Computed values

Within WC, an isolated sheet of HfSnZr₂O₈ (remark: doubtful: it includes the strain energy of another functional's geometry) is found to have a ΔE_mix vs. isostructural 2D HfZrO₄ and 2D SnZrO₄ of 15.43 meV atom⁻¹.